Calculated properties

When a (110)-oriented surface of GeSiO4 (space group I4_1md) (4.4 Å film) is calculated with DFT-PBE, the mean distance to the nearest neighbour is 1.753 Å, the distance between the film's outermost nuclei is 4.066 Å and the shortest distance between two atoms is 1.713 Å. When SnSe (Pnma) is measured, the work function is 3.9 eV. We ran DFT-PBEsol on a (110)-oriented surface of NaCl-type SnSe (6.3 Å film) and found that its work function is 4.16 eV. When a (100)-oriented surface of γ-P3N5 (3.9 Å film) is calculated with DFT-PBEsol (remark: doubtful: it includes the strain energy of another functional's geometry), the surface energy is 2.73 J/m2. We ran BLYP on Pb substituting for Ga (site 2 of 2) in Ga2Al3As5 (space group Cm) (1 in 6) (remark: doubtful) and found that its net spin moment of the cell is 0.217 μB and its largest spin moment on one atom is 0.034 μB. When Ba3SrAl2Nb2O12 (space group I4mm) is calculated with rSCAN, the calculated band gap is 0.71 eV. We ran DFT-PBEsol on Ti2NbVSi8 (space group C222) and found that its energy of formation is -0.63 eV/atom. When Mg4CdS5 (space group I-4m2) is calculated with DFT-PBEsol, the mean electron mass is 0.25 m_e. When a neutral Mg interstitial in C15 Mg2La (space group Fd-3m) (24-atom cell, La-rich) is calculated with DFT-PBEsol, the defect formation energy is 1.83 eV.